DFT results

[r²SCAN] manganese ruthenium silicide Mn2RuSi (F-43m, #216): magnetization M = 0.00 Bohr magnetons per atom
[rev-vdW-DF2] AcClO (P4/nmm, #129): magnetization M = 0.00 Bohr magnetons per atom
[PBE] strontium nickel fluoride SrNiF6 (R-3m, #166): magnetization M = 0.00 Bohr magnetons per atom
[r²SCAN] Cl2S3V4 (R3m, #160): magnetization M = 0.00 Bohr magnetons per atom